Calculated properties

Calculations on a surface Hf atom (bonded to 6 O, and to N of the adsorbate; 0.9 Å below the adsorbate-free surface's top heavy atom) beside the adsorbed product of the step O-H* + O-Hf(NMe2)3* → (O)2Hf(NMe2)2* + HNMe2 (earlier: Hf(NMe2)4 binds at O-H and loses NMe2 as HNMe2) on hydroxylated m-HfO2(001) at a bridging OH coverage of 7.6 nm⁻² (adsorbed at a surface density of 0.95 × 10¹⁴ per cm²) with r2SCAN+rVV10 (remark: the product may have lower forms) yield a minimum bond distance r_min(Hf–O) of 2.00 Å, a Hf-O bond length (max) of 2.36 Å and a Hf–N bond length to the adsorbate of 2.35 Å.